DFT results

According to PBEsol, the (011) twin boundary in C54 TiSi2 decorated with N interstitials (0.88 solute atoms per nm², with a the shortest axis and c the longest) (remark: not checked against measurements) has a segregation energy at the most favorable site relative to the corresponding bulk TiSi2 site, negative if segregating of -0.29 eV.

According to r²SCAN+rVV10, the reaction Si2H6(g) → Si2H5* + H* (dissociative adsorption; Si2H5 goes to the Ge atom and H to the Sn atom) at the two atoms of one dimer (bare Ge and bare Sn) on H/Ge(001)-(2×1), H-covered everywhere but the reaction site (2.56 nm² cell) has a transition-state interatomic distance of the Si–Ge bond made in the reaction of 2.73 angstrom, a transition-state interatomic distance of the H–Sn bond made in the reaction of 2.23 angstrom, a TS bond length of the Si–H bond that is cleaved of 1.62 angstrom and a lower bound on the imaginary frequency of the transition state of 206 1/cm.

According to HSE06-D3(BJ)//r²SCAN+rVV10, the reaction O-H* + O-GaMe2* → (O)2GaMe* + CH4 (later ligand exchange; following O-H* + GaMe3 → O-GaMe2* + CH4; the grafted Ga is bonded to two O of the surface) on amorphous InGaZnO4 with 6.9 OH per nm² (1.16 nm² cell) (remark: r2SCAN+rVV10 missed its lab check on barriers; one patch of a glass that a learned potential made; other bonds change too) has an energy barrier of 1.38 eV, an E_b,rev referenced to the adsorbed products of 0.95 eV and an overall energy barrier including desorption (largest rise from any state to a later one) of 1.46 eV.

At the LDA on r²SCAN+rVV10 geometries level, an isolated slab with 8 metal-atom layers built from bulk P21/c HfO2 in the (011) orientation (with 5 H2O taken up on each face per 37 Å² cell) (remark: not checked against measurements; some molecules are loosely bound and turn easily; sensitive to the arrangement of H) shows a magnitude of the vacuum-level step across the film of 0.02 eV.

At the B2GP-PLYP-D3(BJ)//ωB97X-D3(BJ) level, the gas-phase dissociative electron attachment e⁻ + HfCl4(NH3) → HfCl3(NH3)⁻ + Cl (remark: not checked against measurements) shows a thermodynamic threshold (T = 0 K) of 4.24 eV.

At the r²SCAN+rVV10 level, a t-ZrO2 (101) slab in vacuum (P42/nmc, 3 cation layers) (indexed on a 3.6 × 3.6 × 5.2 Å cell, with 4 × (O replaced by 2 F) on each face per 45 Å² cell) (remark: not checked against measurements; it may have no barrier to the lower form; only metastable) shows a tensile (+) or compressive (−) surface stress along the cell's 7.19 Å axis of -3.48 N/m, a surface stress component perpendicular to the 7.19 Å axis (positive in tension) of -3.92 N/m and a magnitude of the surface shear stress along the 7.19 Å cell edge of 0.00 N/m.

According to B2GP-PLYP-D3(BJ)//ωB97X-D3(BJ), gaseous WCl3(NH2) (name: amidotrichlorotungsten) (remark: the singlet is spin-contaminated, so the true gap is probably about twice this) has a triplet-to-singlet electronic energy change of 0.24 eV.

According to PBEsol, the Σ99 (557)[1-10] symmetric tilt grain boundary in fcc Ir (remark: not checked against measurements; a lower structure may exist) has a work of separation of 4.32 J/m².